## MgMn₂MoO₆ (R3, No. 146)
r2SCAN meta-GGA results
energy of formation: -2.26 eV/atom

## CaCoOS (P63mc)
r2SCAN meta-GGA results
net moment: 0.00 μB/atom